Simulation summary

- GaN, complex of Ga-site Mn and Ga-site Si, charge 0, spin 5/2, about Cs symmetry, nucleus: Ga with 4 N at 1.91 to 1.96 Å, 3.18 Å from the atom with the most spin: hybrid DFT (HSE06) (remark: the isotropic part lacks core polarization) ⁶⁹Ga isotropic hyperfine coupling 8.27 MHz, axial hyperfine coupling constant b of ⁶⁹Ga (with A∥ = a + 2b) 0.63 MHz
- beta-Ga₂O₃, Ga-site Pt, charge 0, spin 1/2, on the Ga site with 6 O at a mean 2.00 Å, about C1 symmetry, nucleus: Ga with 6 O at 1.89 to 2.11 Å, 3.1 Å from the atom with the most spin: hybrid DFT (HSE06) (remark: the isotropic part lacks core polarization) ⁶⁹Ga isotropic hyperfine coupling -22.8 MHz, axial hyperfine coupling constant b of ⁶⁹Ga (with A∥ = a + 2b) 0.61 MHz